amorphous InGaZnO4 of low density (4.75 g/cm³), O atom (bonded to 2 In and 1 Ga; 2.65 Å from the defect) at an O vacancy (charge +2; the missing O was bonded to 1 In, 1 Ga and 1 Zn; nearest metals In at 2.3 Å, Zn at 2.4 Å, Ga at 2.7 Å, Zn at 2.9 Å and Zn at 3.5 Å) | r²SCAN (remark: such values missed their lab check; a learned potential made the glass; includes a lasting rearrangement of the glass; the sign means little, as η is near 1) | quadrupole coupling C_Q of ¹⁷O: -3.67 MHz | field-gradient asymmetry η: 0.94